First-principles data

compound & system & method & remark & result \\
\hline
amorphous InGaZnO4 (a-InGaZnO4) & Zn atom (bonded to 4 O at 1.94 to 2.08 Å), defect-free, melt-quenched sample 3 & HSE06 on r2SCAN geometries & such values missed their lab check; a learned potential made the glass & ⁶⁷Zn quadrupolar coupling constant C_Q 15.1 MHz \\
amorphous SiO2 surface with an OH density of 4.1 nm⁻² & reaction [C4H10O3P]* + Ru(dmbd)(CO)3 → [C4H10O3P]Ru(dmbd)(CO)2* + CO (Ru(dmbd)(CO)3 = tricarbonyl(2,3-dimethylbutadiene)ruthenium) at a full inhibitor layer of butylphosphonic acid (bound by BuPO3H2 + OH* → PC4H10O3* + H2O; 3.4 per nm²), less one molecule per cell,, 1.45 nm² supercell, gas pressure 10 Pa & transition-state theory on ωB97M-V//r2SCAN+rVV10 & not checked against measurements; a higher saddle may lie on the way; an unconfirmed saddle; one patch of a glass that a learned potential made; the reference layer relaxed to a lower form; the slab has a lower form; with estimated vibrations & common logarithm of the net per-site reaction rate in s⁻¹ at 150 °C, competition from other reactions ignored -10.6; common logarithm of the net per-site reaction rate in s⁻¹ at 250 °C, competition from other reactions ignored -8.8; common logarithm of the net per-site reaction rate in s⁻¹ at 350 °C, competition from other reactions ignored -7.5 \\